DFT results

bare (001) surface of monoclinic HfO2, O atom (bonded to C, and to Hf of the surface) of intact adsorbed Mo(CO)6, coverage 0.95 × 10¹⁴ cm⁻²
functional: HSE06 ΔSCF on r²SCAN+rVV10 geometries
remark: not checked against measurements; the surface is metastable, as it has a lower form; a bond of the surface opens
ΔE_B(O 1s) vs. O bonded to C in gas-phase molybdenum hexacarbonyl: -1.31 eV

HfO2 (polar orthorhombic, No. 29) doped with Mg and Ta on 6.25% and 12.5% of the cation sites respectively, zero stress, single Hf26Ta4Mg2O64 SQS, lowest-energy unconstrained switching path found, 32 f.u. reversed
functional: HSE06 on r²SCAN+rVV10 geometries
remark: not checked against measurements; the saddle is unconfirmed
switching barrier E_b: 12.3 meV per formula unit